At the DFT (r2SCAN) level, Ge1 La3 Ru1 (space group Pm) shows a N(E$_F$) of 0.63 per eV per atom. At the DFT (r2SCAN) level, Co2 Ni8 Rh1 (space group C2/m) (remark: metallic, and in good metals electrons carry most of the heat) shows a Pugh's ratio B/G of 2.16, a speed of longitudinal sound waves of 6.15 km s⁻¹, a transverse elastic wave velocity v$_t$ of 3.29 km s⁻¹, an average sound velocity of 3.68 km s⁻¹, a T$_{Debye}$ of 493 K and a minimum lattice thermal conductivity κ$_{min}$ of 1.4 W/m-K. At the r2SCAN+rVV10 level, C10H10O4 (space group P-1) shows an electron effective mass for density of states calculations of 4.7 m_0, an effective DOS N$_c$ (T = 300 K) of 2.5e+20 per cm³, an energy offset of the second conduction band from the first of 0.05 eV, a hole mass of 4.2 m_0, a hole density-of-states effective mass of 4.9 m_0 and a valence band effective density of states N$_v$ at 300 K of 2.7e+20 per cm³. According to DFT (r2SCAN), Ag2 Cr2 Mn1 S6 (space group C2/m) has a rigidity modulus of 15.5 GPa, a Young's modulus of elasticity of 41.7 GPa, a Poisson's ratio (μ) of 0.35, a density of 4.18 g/cm^3, a B of 27.1 GPa and an A^U of 54. According to DFT (r2SCAN), Au3 La5 (space group C2/m) has a partial DOS of La 5d states at E$_F$ per eV and La atom of 1.20, a partial DOS of La 4f states at E$_F$ per eV and La atom of 0.14 and a partial DOS of Au 5d states at E$_F$ per eV and Au atom of 0.081. According to DFT (r2SCAN), klockmannite CuSe (space group P63/mmc) has a N(E$_F$) of 0.29 per eV per atom. According to DFT (r2SCAN), As4 Cu3 Mg1 Sr2 (space group P-4m2) has a NN Cu–As separation of 2.48 angstrom, a NN Mg–As separation of 2.64 angstrom and a NN Sr–As separation of 3.28 angstrom. According to DFT (r2SCAN), Cr1 O6 Rb1 Te1 (space group P312) has a magnitude of the spin contribution to the chromium magnetic moment in the presence of SOC of 0.94 μB. At the DFT (r2SCAN) level, As4 Hf2 Ni2 Pt2 Ti1 (space group Pm) shows a Ti-site V$_{zz}$ of -1.69 ×10²¹ V/m², a (V$_{xx}$ − V$_{yy}$)/V$_{zz}$ at the Ti site of 0.74, an abs(C$_Q$) for Ti of 10.1 MHz and a highest zero-field quadrupole resonance frequency of the Ti nuclei of 2.04 MHz. According to DFT (r2SCAN), Ca2CuZn3Al4 (space group P-4m2) has a spectral width of the indefinite-permittivity range of 0.00 eV and a mean interband ε″ (800–2500 nm) of 22. At the DFT (r2SCAN) level, Cu1 Ge1 Sc1 (space group P6$_3$mc) shows a calculated energy gap of 0.0 eV. At the r2SCAN+rVV10 level, Fe1 Ni1 Te1 (space group P-3m1) shows an average volume per atom of 18 Å³/atom.